Calculated properties

r²SCAN+rVV10 predicts that trisilylamine adsorbed on aminated monoclinic HfO2(001), with 3.8 bridging NH2 and 3.8 bridging OH per nm² (coverage 0.95 × 10¹⁴ cm⁻², molecular state) (remark: the surface is metastable, as it has a lower form) has a surface preparation energy (distortion to the adsorption geometry) of 0.86 eV, an E(adsorbate in adsorbed geometry) − E(relaxed free adsorbate) of 2.72 eV, an interaction energy of the deformed adsorbate and surface of -4.34 eV and a nonlocal vdW term of the adsorption energy of -0.53 eV.
r²SCAN+rVV10 gives AlMe2(OiPr) adsorbed on bare β-Ga2O3(010) (coverage 0.73 per nm², intact) (remark: the surface is metastable, as it has a lower form; at best metastable, as a reacted form is lower in r2SCAN+rVV10) a surface preparation energy (distortion to the adsorption geometry) of 1.88 eV, an E(adsorbate in adsorbed geometry) − E(relaxed free adsorbate) of 3.52 eV, an interaction energy of the deformed adsorbate and surface of -9.73 eV and a nonlocal vdW term of the adsorption energy of -0.58 eV.
r²SCAN+rVV10 predicts that CH4 adsorbed on fluorinated monoclinic ZrO2(001) with 7.5 bridging F per nm² (coverage 0.93 × 10¹⁴ cm⁻², molecular state) has a surface preparation energy (distortion to the adsorption geometry) of 0.03 eV, an E(adsorbate in adsorbed geometry) − E(relaxed free adsorbate) of 0.01 eV, an interaction energy of the deformed adsorbate and surface of -0.32 eV, a nonlocal vdW term of the adsorption energy of -0.14 eV, a change in zero-point energy upon adsorption of 0.04 eV and an ω_max of the adsorbate (harmonic) of 3175 cm^-1.
r²SCAN+rVV10 gives MoO2Cl2/F-terminated TiN(111), the F filling every site of the would-be next N layer (coverage 1.08 × 10¹⁴ cm⁻², molecular state) (remark: partly dissociated, with a bond stretched by over 18%; an idealized termination; at best metastable, as a reacted form is lower in r2SCAN+rVV10; a bond of the surface opens) a surface preparation energy (distortion to the adsorption geometry) of 2.42 eV, an E(adsorbate in adsorbed geometry) − E(relaxed free adsorbate) of 2.40 eV, an interaction energy of the deformed adsorbate and surface of -5.61 eV, a nonlocal vdW term of the adsorption energy of -0.48 eV, a change in zero-point energy upon adsorption of 0.03 eV and an ω_max of the adsorbate (harmonic) of 1044 cm^-1.
r²SCAN+rVV10 predicts that PH3 adsorbed on α-cristobalite SiO2(101) with 4.9 NH2 per nm² (coverage 0.61 per nm², intact) (remark: the surface is metastable, as it has a lower form) has a surface preparation energy (distortion to the adsorption geometry) of 0.01 eV, an E(adsorbate in adsorbed geometry) − E(relaxed free adsorbate) of 0.00 eV, an interaction energy of the deformed adsorbate and surface of -0.31 eV, a nonlocal vdW term of the adsorption energy of -0.15 eV, a change in zero-point energy upon adsorption of 0.04 eV and an ω_max of the adsorbate (harmonic) of 2439 cm^-1.
r²SCAN+rVV10 predicts that AlMe2(OiPr) adsorbed on Si(111), with one Cl on each top Si atom (coverage 0.87 × 10¹⁴ cm⁻², molecular state) (remark: at best metastable, as a reacted form is lower in r2SCAN+rVV10) has a surface preparation energy (distortion to the adsorption geometry) of 0.00 eV, an E(adsorbate in adsorbed geometry) − E(relaxed free adsorbate) of 0.03 eV, an interaction energy of the deformed adsorbate and surface of -0.51 eV and a nonlocal vdW term of the adsorption energy of -0.35 eV.
r²SCAN+rVV10 predicts that RuCp2 adsorbed on β-Si3N4(0001) with 6.0 Cl and 6.0 NH per nm² (coverage 0.67 × 10¹⁴ cm⁻², molecular state) has a surface preparation energy (distortion to the adsorption geometry) of 0.00 eV, an E(adsorbate in adsorbed geometry) − E(relaxed free adsorbate) of 0.00 eV, an interaction energy of the deformed adsorbate and surface of -0.42 eV and a nonlocal vdW term of the adsorption energy of -0.35 eV.
r²SCAN+rVV10 gives HfCp(NMe2)3 adsorbed on bare In0.5Ga0.5As(110) (coverage 0.51 × 10¹⁴ cm⁻², molecular state) (remark: the alloy is an ordered stand-in) a surface preparation energy (distortion to the adsorption geometry) of 0.40 eV, an E(adsorbate in adsorbed geometry) − E(relaxed free adsorbate) of 1.06 eV, an interaction energy of the deformed adsorbate and surface of -2.90 eV and a nonlocal vdW term of the adsorption energy of -0.75 eV.
r²SCAN+rVV10 predicts that CF4 adsorbed on bare hexagonal La2O3(0001) (coverage 0.83 per nm², intact) has a surface preparation energy (distortion to the adsorption geometry) of 0.00 eV, an E(adsorbate in adsorbed geometry) − E(relaxed free adsorbate) of 0.00 eV, an interaction energy of the deformed adsorbate and surface of -0.29 eV, a nonlocal vdW term of the adsorption energy of -0.17 eV, a change in zero-point energy upon adsorption of 0.01 eV and an ω_max of the adsorbate (harmonic) of 1249 cm^-1.
r²SCAN+rVV10 gives GeH4 on a Ge(100)-(2×1) slab whose dimer atoms each carry one H (coverage 0.78 × 10¹⁴ cm⁻², molecular state) a surface preparation energy (distortion to the adsorption geometry) of 0.00 eV, an E(adsorbate in adsorbed geometry) − E(relaxed free adsorbate) of 0.00 eV, an interaction energy of the deformed adsorbate and surface of -0.21 eV, a nonlocal vdW term of the adsorption energy of -0.15 eV, a change in zero-point energy upon adsorption of 0.03 eV and an ω_max of the adsorbate (harmonic) of 2168 cm^-1.
r²SCAN+rVV10 gives Zr(NMe2)4 adsorbed on a free monolayer of WSe2 (coverage 0.66 × 10¹⁴ cm⁻², molecular state) a surface preparation energy (distortion to the adsorption geometry) of 0.00 eV, an E(adsorbate in adsorbed geometry) − E(relaxed free adsorbate) of 0.19 eV, an interaction energy of the deformed adsorbate and surface of -0.95 eV and a nonlocal vdW term of the adsorption energy of -0.72 eV.